First-principles data

[GGA-PBE] boron phosphide (R-3m), (11-20) facet, slab thickness = 6.4 Å: conduction band minimum below the vacuum level = 4.85 eV
[GGA-PBE] VTaO5 (P2/m): mean V–neighbor distance (5 nearest neighbors) = 1.826 angstrom
[GGA-PBEsol] ordered Sr0.5Ca0.5CuO2 (P4/mmm), neutral Ca vacancy, periodic cell with 32 atoms: electronic DOS in a window of about ±0.4 eV centered on the Fermi energy = 0.355 states/eV per atom
[r²SCAN] 2H-zinc sulfide, (10-10) facet, slab thickness = 13.3 Å: calculated band gap = 2.68 eV [expt.: bulk ZnS (2H, P63mc): band gap = 3.91 eV (2 K, gap at Gamma)]
[GGA-PBE] HfZr5N6 (C2/m), (100) surface, 13.8 Å film: mean nearest-neighbour (NN) spacing = 2.237 angstrom, slab thickness between the outermost nuclei = 11.62 angstrom, separation of the closest pair of atoms = 2.145 angstrom
[GGA-PBEsol] Ge2ScBiSb2Te8 (R3m) (remark: doubtful: it includes the strain energy of another functional's geometry): mixing energy relative to GeBiSbTe4 and GeScSbTe4 in the R3m structure = 6.712 meV/atom
[GGA-PBEsol] Mg2Cu2SnSb (Pmn21), (100) surface, 6.5 Å film: electronic DOS in a window of about ±0.2 eV centered on the Fermi energy = 0.529 states/eV per atom
[GGA-PBE] LuCu5 (F-43m), Fe substituting for Cu (16-fold site), 1 in 20: a-axis lattice constant = 7.000 angstrom, average of the 16 shortest interatomic distances from the doping site = 2.925 angstrom, change in average atomic volume = 0.209 %
[GGA-PBE] PdAl2 (Fm-3m), (111) surface, 10.3 Å film: calculated band gap = 0.00 eV
[GGA-PBEsol] ordered PbSe0.5Te0.5 (R-3m): a-axis lattice constant = 4.427 angstrom, unit-cell parameter c = 21.67 angstrom, D_calc = 8.411 g/cm^3, mean nearest-neighbour (NN) spacing = 3.097 angstrom, separation of the closest pair of atoms = 3.062 angstrom
[AM05] RhTi (R-3m), (11-20) facet, slab thickness = 8.8 Å: surface energy γ = 2.12 J/m^2
[GGA-PBEsol] tausonite (strontium titanate), substitutional Zr on the Ti site, site fraction 1/7: substitution energy E_sub = -0.19 eV
[PET-OMAD-S (machine-learned potential)] B2SbAs (P-4m2): bulk modulus K = 114 GPa
[LDA] PbAu2Ca2 (P4/mbm), (100) facet, slab thickness = 7.9 Å (remark: doubtful): electronic DOS in a window of about ±0.2 eV centered on the Fermi energy = 0.556 states/eV per atom
[PET-MAD-S 1.6 (machine-learned potential)] B1 rubidium bromide, (001) facet, slab thickness = 6.8 Å: surface energy γ = 0.13 J/m^2
[GGA-PBE] PbFCl-type BaFI, substitutional S on the I site, site fraction 1/8: a-axis lattice constant = 4.610 angstrom, unit-cell parameter c = 8.391 angstrom, average of the 18 shortest interatomic distances from the doping site = 3.968 angstrom, change in average atomic volume = -2.091 %